## ordered Hf0.5Zr0.5O2 (space group Pc, No. 7), hafnium-site vacancy (VHf), net spin 1 μB at charge -1 and 0 μB at charge -2
DD-r2SCAN results
remark: the host also self-traps holes; such values missed their lab check
vertical emission energy if radiative (hole capture at charge -2): 0.70 eV
vertical photoionization energy (hole release from charge -1): 3.87 eV

## gaseous Co(acac)(C2H4), name: (acetylacetonato)(ethylene)cobalt
binary-encounter-Bethe (BEB) theory on Hartree-Fock orbitals with an ωB97M-V threshold results
remark: not checked against measurements
total electron-impact ionization cross section at 8 eV: 0.0680 Å²
total electron-impact ionization cross section at 10 eV: 0.467 Å²
total electron-impact ionization cross section at 12 eV: 1.18 Å²
total electron-impact ionization cross section at 15 eV: 2.66 Å²
total electron-impact ionization cross section at 20 eV: 6.38 Å²
total electron-impact ionization cross section at 30 eV: 12.7 Å²

## reaction [In(C2H3O2)2(H2O)4]⁺ + C2H3O2⁻ ⇌ [In(C2H3O2)3(H2O)3] + H2O in water, ligand, in any protonation state: acetate
ωB97M-V/SMD//B3LYP-D4 with 12 explicit outer waters results
remark: this method missed its lab check; the method's mean absolute error on like measurements is 2.5 log units
log10 of the binding constant at 25 °C: 3.1
standard Gibbs energy of reaction at 25 °C: -17.8 kJ/mol

## bare monoclinic HfO2(-111), one impact of a neutral 50 eV Kr atom, incident along the normal, on a line that passes 0.80 Å from O 1.2 Å below the top and 1.59 Å from Hf 1.2 Å below the top, slab at 0 K, depths below the host's highest atom, negative above it
r2SCAN molecular dynamics results
remark: one trajectory, not a mean
kinetic energy of the projectile (at 1.2 fs): 50.04 eV
kinetic energy of the projectile (at 7.3 fs): 50.06 eV
kinetic energy of the projectile (at 13.3 fs): 49.86 eV
kinetic energy of the projectile (at 19.4 fs): 48.38 eV
kinetic energy of the projectile (at 25.7 fs): 41.50 eV
kinetic energy of the projectile (at 33 fs): 24.75 eV

## hexagonal La2O3 (space group P-3m1), F on O's site next to Zr on La's site, charge +1, spin 1/2, on the O site with 6 La at a mean 2.73 Å, about C1 symmetry, nucleus: La with 6 O at 2.32 to 2.66 Å and 1 F at 2.76 Å, 4.08 Å from the atom with the most spin
hybrid DFT (HSE06) results
remark: hardly checked against measurements for such a metal; the isotropic part lacks core polarization
principal ¹³⁹La hyperfine value (smallest in size): 11.6 MHz
principal ¹³⁹La hyperfine value (middle in size): 11.8 MHz
principal ¹³⁹La hyperfine value (largest in size): 14.2 MHz

## Ti2AlN (space group P63/mmc, No. 194), rhodium interstitial (Rh_{i})
PBEsol on r2SCAN geometries results
remark: not checked against measurements
solution energy (against bulk Rh): 0.89 eV

## a bilayer of PtSSe (S-Pt-Se from the bottom) on GaS midway between AbbA BaC and AbbA CbA stacking, sites lettered from the bottom, anions in capitals, strained to a common lattice
HSE06-D3(BJ) on r2SCAN+rVV10 geometries results
remark: not checked against measurements
electrostatic potential step (vacuum above minus below): 673.7 mV

## fourth intermediate in the aqueous cleavage of the Si-N bond of Si(NH2)F2-N(SiH3)2 (a cluster model of silicon nitride) by HO2⁻ (keeping its O-O bond), 3 further explicit waters, etchant at 1 mol/L, associative path; at this point: adduct
ωB97M-V/SMD//B3LYP-D4 results
Si-N Wiberg bond order (bond to the leaving group): 0.60
intrinsic atomic orbital charge on the central Si: 1.82 e
intrinsic atomic orbital charge on the leaving N: -1.31 e

## CoSi2 (space group Fm-3m), Os migration by the vacancy mechanism, on Co's site, paired with a vacancy of Co, rich limits set by the pure elements or spontaneous vacancies, ignoring other compounds
optB86b-vdW on r2SCAN geometries results
remark: the same calculation in r2SCAN missed its lab check; an upper bound; diffusion in real samples may be far faster
activation energy of diffusion with equilibrium vacancies (Co-rich): 4.07 eV
activation energy of diffusion with equilibrium vacancies (Si-rich): 2.72 eV

## 6-fold site of α-AlF3(01-12), reaction Al* + 3 F* + 3 Ga(NMe2)3(g) → Al vacancy + Al(NMe2)3(g) + 3 GaF(NMe2)2(g) at a top Al atom (originally bonded to 6 F), 1.92 nm² cell
RPBE//r2SCAN+rVV10 results
remark: r2SCAN+rVV10 missed its lab check on which materials etch
overall reaction energy per atom removed: 3.98 eV

## low quartz (silicon dioxide), fluorine–magnesium defect pair (FO–MgSi), net spin 1 μB at charge +2 and 0 μB at charge +1
hybrid DFT (HSE06) results
remark: it has rearranged away from the named sites; from an extrapolated curve; such values missed their lab check
relaxation energy (charge +2, from the geometry of charge +1): 1.38 eV
Huang Rhys factor (charge +2, from the geometry of charge +1): 31

## nitrided SiO2 on Si(110), O atom (bonded to 2 Si at 1.62 Å with an angle of 128°; 3.1 Å from the defect's centre; 2.1 Å into the amorphous SiO2 from the interface) at an N dangling bond (backed by two Si) with O in place of the N (charge 0; 0.1 Å into the amorphous SiO2 from the interface) in a stack
HSE06 ΔSCF results
remark: atoms' shifts narrowly missed their lab check; one small model of the interface
core-level O 1s binding-energy shift (relative to the same atom without the defect): -0.26 eV

## the reaction Ru(Me-amd)2(CO)2* → Ru(Me-amd)(CO)2* + Me-amd* on Ru(0001) precovered with 15.7 Zn per nm², 1.59 nm² cell, Me-amd: N,N'-dimethylacetamidinate
harmonic transition-state theory on RPBE//rev-vdW-DF2 results
remark: DFT didn't follow the whole path; may be too fast, as any rise to the separated fragments isn't counted
log10 of the reaction probability per collision from the gas (300 °C): -25.0

## CuAu-type In0.5Ga0.5As, silver substitutional on gallium (AgGa), net spin 0 μB at charge 0 and 1 μB at charge -1
hybrid DFT (HSE06) results
remark: the spin is unsure
transition level above valence band (0/-1): 0.13 eV
transition level below conduction band (0/-1): 0.50 eV

## HfO2 (polar orthorhombic Pca2₁) doped with Gd on 6.25% of the cation sublattice and charge-balanced by vacancies on 1.56% of O sites, clamped to the polar phase's (111) plane at +1% biaxial strain, in its own lowest orientation, one quasi-random Hf30Gd2O63 cell
r2SCAN+rVV10 results
effective coordination number of Gd: 6.4
mean bond length of Gd: 2.299 Å
effective coordination number of Hf: 6.6
mean bond length of Hf: 2.135 Å
effective coordination number of O: 3.4
mean bond length of O: 2.140 Å

## a (001) superlattice of perovskite SrTiO3 and LaScO3, 1 and 1 cation planes in turn, stress-free, space group Pc
DFT (PBEsol) results
remark: not checked against measurements
lowest zone-center optical phonon (40-atom cell, no LO-TO splitting): 61 cm-1
highest zone-center optical phonon (40-atom cell, no LO-TO splitting): 756 cm-1